InB2N3 (space group Cmc21)
functional: PBE
remark: doubtful: it includes the strain energy of another functional's geometry
energy of mixing ΔE_mix (reference states: InN and BN, both in space group P63mc): 282.1 meV per atom